Calculations on Fe1 Hg1 Pt2 (space group No. 123) with SevenNet-0 (machine-learned potential) yield a Hill shear modulus of 13.40 GPa, an isotropic Young's modulus in the Voigt–Reuss–Hill (VRH) scheme of 38.88 GPa, a C11 of 204.7 GPa, a C12 of 139.3 GPa, a C13 of 116.9 GPa and a C33 of 121.3 GPa. With PET-OMat-S (machine-learned potential), we obtain for a neutral tungsten-on-zirconium antisite defect in Si3 W2 Zr3 (space group No. 193) (32-atom cell, μi = μi(pure element)) a defect formation enthalpy ΔHf of 1.75 eV. With GGA-PBEsol, we obtain for a neutral oxygen-site vacancy (3-fold site) in In1 O8 V2 Y1 (space group No. 82) (periodic cell with 24 atoms) (remark: doubtful: the moment doesn't fit the electron count, so bands are partly filled on this k-mesh) a total spin magnetic moment of the cell of 0.712 μ_B and a largest local magnetic moment (spin contribution) of 0.711 μ_B. With r²SCAN, we obtain for the (11-20) surface of AlB2-type HfB2 (10.9 Å slab) a workfunction of 4.44 eV. As measured, HfB2 (P6/mmm) has a work function of 3.85 eV.